First-principles data

gaseous BCl2(OH), name: dichloro(hydroxy)borane | binary-encounter-Bethe (BEB) theory on Hartree-Fock orbitals with an ωB97M-V threshold (remark: this method missed its lab check) | total electron-impact ionization cross section at the peak: 9.00 Å²
gaseous Ge(allyl)2, name: bis(allyl)germanium | binary-encounter-Bethe (BEB) theory on G0W0 levels//ωB97X-D3(BJ) (remark: this method missed its lab check) | total electron-impact ionization cross section at the peak: 20.6 Å²
gaseous TeEt2, name: diethyltellurium | binary-encounter-Bethe (BEB) theory on G0W0 levels//ωB97X-D3(BJ) (remark: this method missed its lab check) | total electron-impact ionization cross section at the peak: 18.3 Å²
gaseous BeCl2, name: beryllium dichloride | binary-encounter-Bethe (BEB) theory on Hartree-Fock orbitals with an ωB97M-V threshold (remark: this method missed its lab check) | total electron-impact ionization cross section at the peak: 7.81 Å²
gaseous Au(OH), name: hydroxogold | binary-encounter-Bethe (BEB) theory on G0W0 levels//ωB97X-D3(BJ) (remark: not checked against measurements) | total electron-impact ionization cross section at the peak: 9.12 Å² | E(σ$_{max}$) for electron-impact ionization: 81 eV
gaseous Ge(SMe)4, name: tetrakis(methanethiolato)germane | binary-encounter-Bethe (BEB) theory on G0W0 levels//ωB97X-D3(BJ) (remark: this method missed its lab check) | total electron-impact ionization cross section at the peak: 32.8 Å²
gaseous Pt(MeCp)Me, name: methyl(methylcyclopentadienyl)platinum | binary-encounter-Bethe (BEB) theory on G0W0 levels//ωB97X-D3(BJ) (remark: not checked against measurements; a ground state's spin is unsure) | total electron-impact ionization cross section at the peak: 27.0 Å² | E(σ$_{max}$) for electron-impact ionization: 70 eV
gaseous SiF3(OiPr), name: trifluoro(isopropoxy)silane | binary-encounter-Bethe (BEB) theory on G0W0 levels//ωB97X-D3(BJ) (remark: this method missed its lab check) | total electron-impact ionization cross section at the peak: 15.0 Å²
gaseous GaCl3(NHMe2), name: trichloro(dimethylamine)gallium | binary-encounter-Bethe (BEB) theory on G0W0 levels//ωB97X-D3(BJ) (remark: this method missed its lab check) | total electron-impact ionization cross section at the peak: 20.9 Å²
gaseous GeCl3(NMe2), name: trichloro(dimethylamino)germane | binary-encounter-Bethe (BEB) theory on Hartree-Fock orbitals with an ωB97M-V threshold (remark: this method missed its lab check) | total electron-impact ionization cross section at the peak: 18.9 Å²
gaseous Mn(NH2)(CO)3, name: amidotricarbonylmanganese | binary-encounter-Bethe (BEB) theory on Hartree-Fock orbitals with an ωB97M-V threshold (remark: not checked against measurements) | total electron-impact ionization cross section at the peak: 13.3 Å² | E(σ$_{max}$) for electron-impact ionization: 98 eV
gaseous SnOBr, name: bromooxotin | binary-encounter-Bethe (BEB) theory on G0W0 levels//ωB97X-D3(BJ) (remark: this method missed its lab check) | total electron-impact ionization cross section at the peak: 9.83 Å²
gaseous Si(OMe)3(OAc), name: (acetato)trimethoxysilane | binary-encounter-Bethe (BEB) theory on G0W0 levels//ωB97X-D3(BJ) (remark: this method missed its lab check) | total electron-impact ionization cross section at the peak: 24.4 Å²
gaseous CH3I, name: iodomethane | binary-encounter-Bethe (BEB) theory on Hartree-Fock orbitals with an ωB97M-V threshold (remark: this method missed its lab check) | total electron-impact ionization cross section at the peak: 8.67 Å²
gaseous ZrPh(OMe)3, name: trimethoxo(phenyl)zirconium | binary-encounter-Bethe (BEB) theory on Hartree-Fock orbitals with an ωB97M-V threshold (remark: not checked against measurements) | total electron-impact ionization cross section at the peak: 29.5 Å² | E(σ$_{max}$) for electron-impact ionization: 79 eV
gaseous MnCp(CO)(NCMe), name: (acetonitrile)(carbonyl)(cyclopentadienyl)manganese | binary-encounter-Bethe (BEB) theory on G0W0 levels//ωB97X-D3(BJ) (remark: not checked against measurements; a ground state's spin is unsure) | total electron-impact ionization cross section at the peak: 27.9 Å² | E(σ$_{max}$) for electron-impact ionization: 78 eV
gaseous Sn(NMe2), name: (dimethylamido)tin | binary-encounter-Bethe (BEB) theory on Hartree-Fock orbitals with an ωB97M-V threshold (remark: this method missed its lab check) | total electron-impact ionization cross section at the peak: 12.5 Å²
gaseous ZnMeF, name: fluoro(methyl)zinc | binary-encounter-Bethe (BEB) theory on Hartree-Fock orbitals with an ωB97M-V threshold (remark: this method missed its lab check) | total electron-impact ionization cross section at the peak: 6.35 Å²
gaseous Mo(EtCp)(NO), name: (ethylcyclopentadienyl)(nitrosyl)molybdenum | binary-encounter-Bethe (BEB) theory on G0W0 levels//ωB97X-D3(BJ) (remark: not checked against measurements; a ground state's spin is unsure) | total electron-impact ionization cross section at the peak: 28.1 Å² | E(σ$_{max}$) for electron-impact ionization: 72 eV
gaseous AlMe3(OH2), name: aquatrimethylaluminium | binary-encounter-Bethe (BEB) theory on G0W0 levels//ωB97X-D3(BJ) (remark: this method missed its lab check) | total electron-impact ionization cross section at the peak: 16.1 Å²
gaseous Nb(NtBu)Cl, name: (tert-butylimido)chloroniobium | binary-encounter-Bethe (BEB) theory on G0W0 levels//ωB97X-D3(BJ) (remark: not checked against measurements) | total electron-impact ionization cross section at the peak: 23.7 Å² | E(σ$_{max}$) for electron-impact ionization: 69 eV
gaseous PH2(SH), name: (sulfanyl)phosphine | binary-encounter-Bethe (BEB) theory on Hartree-Fock orbitals with an ωB97M-V threshold (remark: this method missed its lab check) | total electron-impact ionization cross section at the peak: 8.47 Å²
gaseous Rh(N2), name: (dinitrogen)rhodium | binary-encounter-Bethe (BEB) theory on G0W0 levels//ωB97X-D3(BJ) (remark: not checked against measurements) | total electron-impact ionization cross section at the peak: 11.3 Å² | E(σ$_{max}$) for electron-impact ionization: 75 eV
gaseous NCO, name: the neutral radical of the isocyanato ligand | binary-encounter-Bethe (BEB) theory on G0W0 levels//ωB97X-D3(BJ) (remark: this method missed its lab check) | total electron-impact ionization cross section at the peak: 4.41 Å²
gaseous ZnEt(OiPr), name: ethyl(isopropoxo)zinc | binary-encounter-Bethe (BEB) theory on G0W0 levels//ωB97X-D3(BJ) (remark: this method missed its lab check) | total electron-impact ionization cross section at the peak: 19.3 Å²
gaseous MoOCl3, name: trichlorooxomolybdenum | binary-encounter-Bethe (BEB) theory on G0W0 levels//ωB97X-D3(BJ) (remark: not checked against measurements) | total electron-impact ionization cross section at the peak: 15.7 Å² | E(σ$_{max}$) for electron-impact ionization: 74 eV
gaseous Ga(iPr), name: isopropylgallium | binary-encounter-Bethe (BEB) theory on Hartree-Fock orbitals with an ωB97M-V threshold (remark: this method missed its lab check) | total electron-impact ionization cross section at the peak: 12.0 Å²
gaseous TiH2F2, name: difluorodihydridotitanium | binary-encounter-Bethe (BEB) theory on G0W0 levels//ωB97X-D3(BJ) (remark: not checked against measurements) | total electron-impact ionization cross section at the peak: 6.57 Å² | E(σ$_{max}$) for electron-impact ionization: 98 eV
gaseous As(NMe2)3, name: tris(dimethylamino)arsine | binary-encounter-Bethe (BEB) theory on Hartree-Fock orbitals with an ωB97M-V threshold (remark: this method missed its lab check) | total electron-impact ionization cross section at the peak: 26.8 Å²
gaseous Sn(dmamp)2, name: bis(1-dimethylamino-2-methyl-2-propoxo)tin | binary-encounter-Bethe (BEB) theory on G0W0 levels//ωB97X-D3(BJ) (remark: this method missed its lab check) | total electron-impact ionization cross section at the peak: 49.0 Å²
gaseous Mo(vtms)(CO)5, name: pentacarbonyl(vinyltrimethylsilane)molybdenum | binary-encounter-Bethe (BEB) theory on G0W0 levels//ωB97X-D3(BJ) (remark: not checked against measurements) | total electron-impact ionization cross section at the peak: 39.5 Å² | E(σ$_{max}$) for electron-impact ionization: 78 eV
gaseous Mo(O)H2, name: dihydridooxomolybdenum | binary-encounter-Bethe (BEB) theory on G0W0 levels//ωB97X-D3(BJ) (remark: not checked against measurements) | total electron-impact ionization cross section at the peak: 7.57 Å² | E(σ$_{max}$) for electron-impact ionization: 76 eV